Calculated properties

Calculations on alpha-BaZn2As2 [Pnma] with r2SCAN yield a rms displacement along one axis at 0 K (Ba) of 0.041 Å, a rms displacement along one axis at 0 K (Zn) of 0.048 Å and a rms displacement along one axis at 0 K (As) of 0.042 Å.

With r2SCAN, we obtain for PbZrO4 [I41md] a rms displacement along one axis at 0 K (Pb) of 0.028 Å, a rms displacement along one axis at 0 K (Zr) of 0.035 Å and a rms displacement along one axis at 0 K (O) of 0.058 Å.

With r²SCAN+U, we obtain for Mn2(PO4)Cl [Pna21] a rms displacement along one axis at 0 K (Mn) of 0.047 Å, a rms displacement along one axis at 0 K (P) of 0.042 Å, a rms displacement along one axis at 0 K (O) of 0.061 Å and a rms displacement along one axis at 0 K (Cl) of 0.061 Å.

With r2SCAN, we obtain for orthorhombic PbSr₂F₆ [Immm] a rms displacement along one axis at 0 K (Sr) of 0.040 Å, a rms displacement along one axis at 0 K (Pb) of 0.034 Å and a rms displacement along one axis at 0 K (F) of 0.066 Å.

Calculations on tetragonal AgCsO [I4/mmm] with r²SCAN+rVV10 yield a rms displacement along one axis at 0 K (Cs) of 0.047 Å, a rms displacement along one axis at 0 K (Ag) of 0.046 Å and a rms displacement along one axis at 0 K (O) of 0.067 Å.

With r2SCAN, we obtain for monoclinic TlHP₂O₇ [P2₁/c] a rms displacement along one axis at 0 K (Tl) of 0.033 Å, a rms displacement along one axis at 0 K (H) of 0.145 Å, a rms displacement along one axis at 0 K (P) of 0.045 Å and a rms displacement along one axis at 0 K (O) of 0.067 Å.

Calculations on antiperovskite BiCa₃N with r2SCAN yield a rms displacement along one axis at 0 K (Ca) of 0.052 Å, a rms displacement along one axis at 0 K (Bi) of 0.034 Å and a rms displacement along one axis at 0 K (N) of 0.060 Å.

Calculations on monoclinic silver indium tungstate [C2/c] with r2SCAN yield a rms displacement along one axis at 0 K (Ag) of 0.042 Å, a rms displacement along one axis at 0 K (In) of 0.034 Å, a rms displacement along one axis at 0 K (W) of 0.028 Å and a rms displacement along one axis at 0 K (O) of 0.056 Å.